Simulation summary

Crystal	Functional	Remark	Result	experiment
InAs/In0.6875Al0.3125As on GaSb(001)	HSE06 + spin-orbit coupling	-	electron barrier from InAs into In0.6875Al0.3125As 0.393 eV; hole barrier from InAs into In0.6875Al0.3125As 0.0483 eV; theoretical band gap of InAs 0.263 eV; theoretical band gap of In0.6875Al0.3125As 0.704 eV	-
junction between ZnxCd1−xTe (x = 0.625) and Hg0.25Zn0.5Cd0.25Te on a (001) Zn0.75Cd0.25Te substrate	HSE06 + spin-orbit coupling	-	electron barrier from Zn0.625Cd0.375Te into Hg0.25Zn0.5Cd0.25Te -0.411 eV; hole barrier from Zn0.625Cd0.375Te into Hg0.25Zn0.5Cd0.25Te -0.153 eV; theoretical band gap of Zn0.625Cd0.375Te 1.62 eV; theoretical band gap of Hg0.25Zn0.5Cd0.25Te 1.06 eV	-
junction between GaP and Al0.8125Ga0.1875As0.1875P0.8125 on a (001) GaP substrate	HSE06 + spin-orbit coupling	-	electron barrier from GaP into Al0.8125Ga0.1875As0.1875P0.8125 -0.482 eV; hole barrier from GaP into Al0.8125Ga0.1875As0.1875P0.8125 0.307 eV; theoretical band gap of GaP 2.22 eV; theoretical band gap of Al0.8125Ga0.1875As0.1875P0.8125 2.04 eV	-
LaAl0.5Sc0.5O3/Ba0.5Sr0.5Ti0.25Ge0.75O3 on LaGaO3(001)	a dielectric-dependent hybrid + spin-orbit coupling	this method failed a lab check: barrier for electrons	electron barrier from LaAl0.5Sc0.5O3 into Ba0.5Sr0.5Ti0.25Ge0.75O3 -2.73 eV	-
Al0.125Ga0.875N/Al0.0625Ga0.9375N on GaN(10−10)	HSE06 + spin-orbit coupling	-	electron barrier from Al0.125Ga0.875N into Al0.0625Ga0.9375N -0.0636 eV; theoretical band gap of Al0.125Ga0.875N 3.42 eV; theoretical band gap of Al0.0625Ga0.9375N 3.32 eV	-
junction between CdSe and Zn0.1875Cd0.8125Se0.375Te0.625 on a (001) CdSe0.875Te0.125 substrate	HSE06 + spin-orbit coupling	-	electron barrier from CdSe into Zn0.1875Cd0.8125Se0.375Te0.625 0.434 eV; hole barrier from CdSe into Zn0.1875Cd0.8125Se0.375Te0.625 -0.600 eV; theoretical band gap of CdSe 1.35 eV; theoretical band gap of Zn0.1875Cd0.8125Se0.375Te0.625 1.18 eV	-
junction between CdTe and ZnxCd1−xTe (x = 0.4375) on a (110) Zn0.4375Cd0.5625Te substrate	HSE06 + spin-orbit coupling	-	electron barrier from CdTe into Zn0.4375Cd0.5625Te 0.132 eV; hole barrier from CdTe into Zn0.4375Cd0.5625Te 0.137 eV; theoretical band gap of CdTe 1.23 eV; theoretical band gap of Zn0.4375Cd0.5625Te 1.50 eV	-
junction between LaInO3 and YInO3 on a (001) BaSn0.5Ti0.5O3 substrate	a dielectric-dependent hybrid + spin-orbit coupling	this method failed a lab check: barrier for electrons	electron barrier from LaInO3 into YInO3 -0.258 eV	-
junction between Zn0.75Cd0.25S0.8125Te0.1875 and ZnxCd1−xS (x = 0.75) on a (001) GaAs substrate	HSE06 + spin-orbit coupling	-	electron barrier from Zn0.75Cd0.25S0.8125Te0.1875 into Zn0.75Cd0.25S 0.0491 eV; hole barrier from Zn0.75Cd0.25S0.8125Te0.1875 into Zn0.75Cd0.25S 0.558 eV; theoretical band gap of Zn0.75Cd0.25S0.8125Te0.1875 2.12 eV; theoretical band gap of Zn0.75Cd0.25S 2.73 eV	-
Al0.9375Ga0.0625As0.875P0.125/In0.25Al0.75As0.75P0.25 on GaAs(001)	HSE06 + spin-orbit coupling	-	electron barrier from Al0.9375Ga0.0625As0.875P0.125 into In0.25Al0.75As0.75P0.25 0.0767 eV; hole barrier from Al0.9375Ga0.0625As0.875P0.125 into In0.25Al0.75As0.75P0.25 -0.134 eV; theoretical band gap of Al0.9375Ga0.0625As0.875P0.125 1.96 eV; theoretical band gap of In0.25Al0.75As0.75P0.25 1.91 eV	-
CdTe/Zn0.375Cd0.625Te on CdTe(110)	HSE06 + spin-orbit coupling	-	electron barrier from CdTe into Zn0.375Cd0.625Te 0.0131 eV; hole barrier from CdTe into Zn0.375Cd0.625Te -0.0741 eV; theoretical band gap of CdTe 1.27 eV; theoretical band gap of Zn0.375Cd0.625Te 1.21 eV	-
junction between β-(AlxGa1−x)2O3 (x = 0.375) and β-Al1.25In0.5Ga0.25O3 on a (001) β-Al1.25In0.5Ga0.25O3 substrate	a dielectric-dependent hybrid + spin-orbit coupling	-	electron barrier from β-Al0.75Ga1.25O3 into β-Al1.25In0.5Ga0.25O3 -0.115 eV; theoretical band gap of β-Al0.75Ga1.25O3 5.61 eV; theoretical band gap of β-Al1.25In0.5Ga0.25O3 5.58 eV	-
junction between InP and HgxMg1−xSe (x = 0.375) on a (110) InP substrate	HSE06 + spin-orbit coupling	this method failed a lab check: barrier for electrons	electron barrier from InP into Hg0.375Mg0.625Se -0.135 eV	-
junction between Al0.6875Ga0.3125As0.3125P0.6875 and AlxGa1−xP (x = 0.6875) on a (001) AlP substrate	HSE06 + spin-orbit coupling	-	electron barrier from Al0.6875Ga0.3125As0.3125P0.6875 into Al0.6875Ga0.3125P -0.0362 eV; hole barrier from Al0.6875Ga0.3125As0.3125P0.6875 into Al0.6875Ga0.3125P 0.259 eV; theoretical band gap of Al0.6875Ga0.3125As0.3125P0.6875 2.00 eV; theoretical band gap of Al0.6875Ga0.3125P 2.22 eV	-
junction between GaAs and Al0.4375Ga0.5625As0.1875P0.8125 on a (001) GaAs substrate	HSE06 + spin-orbit coupling	-	electron barrier from GaAs into Al0.4375Ga0.5625As0.1875P0.8125 0.0145 eV; hole barrier from GaAs into Al0.4375Ga0.5625As0.1875P0.8125 0.486 eV; theoretical band gap of GaAs 1.30 eV; theoretical band gap of Al0.4375Ga0.5625As0.1875P0.8125 1.80 eV	-
junction between AlAs and AlP on a (110) AlAs0.4375P0.5625 substrate	HSE06 + spin-orbit coupling	-	electron barrier from AlAs into AlP -0.156 eV; hole barrier from AlAs into AlP 0.589 eV; theoretical band gap of AlAs 1.72 eV; theoretical band gap of AlP 2.16 eV	-
junction between MgS and MgS0.75Se0.0625Te0.1875 on a (001) Zn0.9375Cd0.0625Se substrate	HSE06 + spin-orbit coupling	-	electron barrier from MgS into MgS0.75Se0.0625Te0.1875 -0.0444 eV; hole barrier from MgS into MgS0.75Se0.0625Te0.1875 -1.22 eV; theoretical band gap of MgS 4.50 eV; theoretical band gap of MgS0.75Se0.0625Te0.1875 3.24 eV	-
junction between AlAs1−xPx (x = 0.5625) and GaAs1−xPx (x = 0.4375) on a (001) GaAs substrate	HSE06 + spin-orbit coupling	-	electron barrier from AlAs0.4375P0.5625 into GaAs0.5625P0.4375 0.411 eV; hole barrier from AlAs0.4375P0.5625 into GaAs0.5625P0.4375 -0.641 eV; theoretical band gap of AlAs0.4375P0.5625 1.90 eV; theoretical band gap of GaAs0.5625P0.4375 1.67 eV	-
junction between InxGa1−xP (x = 0.5) and In0.5Al0.25Ga0.25As0.625P0.375 on a (001) In0.5Al0.25Ga0.25As0.625P0.375 substrate	HSE06 + spin-orbit coupling	-	electron barrier from In0.5Ga0.5P into In0.5Al0.25Ga0.25As0.625P0.375 -0.135 eV; hole barrier from In0.5Ga0.5P into In0.5Al0.25Ga0.25As0.625P0.375 -0.0501 eV; theoretical band gap of In0.5Ga0.5P 1.62 eV; theoretical band gap of In0.5Al0.25Ga0.25As0.625P0.375 1.43 eV	-
junction between Si and Si1−xGex (x = 0.125) on a (001) Si substrate	HSE06 + spin-orbit coupling	-	electron barrier from Si into Si0.875Ge0.125 0.0322 eV; hole barrier from Si into Si0.875Ge0.125 -0.132 eV; theoretical band gap of Si 1.12 eV; theoretical band gap of Si0.875Ge0.125 1.02 eV	-
junction between InxAl1−xN (x = 0.3125) and InxAl1−xN (x = 0.125) on a (0001) GaN substrate	HSE06 + spin-orbit coupling	-	electron barrier from In0.3125Al0.6875N into In0.125Al0.875N 0.887 eV; theoretical band gap of In0.3125Al0.6875N 2.91 eV; theoretical band gap of In0.125Al0.875N 4.34 eV	-
GaAs0.9375Sb0.0625/Ge0.875Sn0.125 on GaAs(110)	HSE06 + spin-orbit coupling	this method failed a lab check: barrier for electrons	electron barrier from GaAs0.9375Sb0.0625 into Ge0.875Sn0.125 -0.148 eV	-
junction between GaAs and AlAs on a (110) GaAs0.375P0.625 substrate	HSE06 + spin-orbit coupling	-	electron barrier from GaAs into AlAs -0.414 eV; hole barrier from GaAs into AlAs 0.576 eV; theoretical band gap of GaAs 1.44 eV; theoretical band gap of AlAs 1.60 eV	the interface of GaAs with AlAs: conduction band offset 0.29 eV (AlAs's edge is the higher, 300 K), valence band offset 0.5 eV (in size, film, approximate value, MBE grown)
junction between ZnxCd1−xSe (x = 0.75) and Zn0.75Cd0.25Se0.875Te0.125 on a (001) InP substrate	HSE06 + spin-orbit coupling	-	electron barrier from Zn0.75Cd0.25Se into Zn0.75Cd0.25Se0.875Te0.125 0.0298 eV; hole barrier from Zn0.75Cd0.25Se into Zn0.75Cd0.25Se0.875Te0.125 -0.191 eV; theoretical band gap of Zn0.75Cd0.25Se 1.86 eV; theoretical band gap of Zn0.75Cd0.25Se0.875Te0.125 1.70 eV	-